Formula, Symmetry, System, Functional, Remark, Average DOS within approximately ±0.4 eV of the Fermi level [states/eV per atom]
rhombohedral Mo1 Nb3 S7 Se1, R3m, -, rVV10, -, 0.580
triclinic Bi1 In3 Sb2 Te9, P1, "neutral Bi on the In site (site 3 of 3), 30-atom cell", rVV10, -, 0.307
rhombohedral Ag2 Mg4 Pd1, R-3m, "neutral Mg on the Pd site, 28-atom cell", TPSS, -, 0.324
Mg6PtGa2, P31m, "Pb substituting for Mg (13-fold site), 1 in 36", BLYP, -, 0.361
orthorhombic Cu3 S4 Sb1, Pmn2_1, "substitutional Li on the Cu site (site 1 of 2), 1 in 12", DFT-HSE06, -, 0.004
triclinic Hg1 Pb3 Se6 Sn2, P-1, -, DFT-r2SCAN, doubtful: this method may have relaxed the cell to another structure than the given one, 0.064
cubic C1 In2 La6 O1, Fm-3m, "substitutional N on the C site, 1 in 4", DFT-PBEsol, -, 0.589
HfTiZn2, Fm-3m, "Au substituting for Zn, 1 in 16", HSEsol, -, 0.436
monoclinic Ir4 Sr1 Zn8, C2/m, "neutral Ir vacancy, 26-atom cell", DFT-HSE06, -, 0.275
Mg4AuCu, I422, "neutral Au-on-Mg antisite, 48-atom cell", optB88-vdW, -, 0.360
CaC6, P63/mmc, -, optB88-vdW, -, 0.220
tetragonal Ag1 Au2 In2 Sn1, P-4m2, -, DFT-r2SCAN, -, 0.343
tetragonal Nb2 Rh3 Ta1, P4/mmm, "neutral Ta on the Nb site, 24-atom cell", DFT (LDA), -, 0.809
LaYIrZn, F-43m, "Ba substituting for La, 1 in 8", HSE12s, -, 0.469
orthorhombic As1 Te3 Y4, Cmmm, "substitutional Ni on the As site, 1 in 4", DFT-r2SCAN, -, 0.432
beta1-Cu3Al, Fm-3m, "substitutional Ir on the Al site, 1 in 8", r²SCAN+rVV10, -, 0.272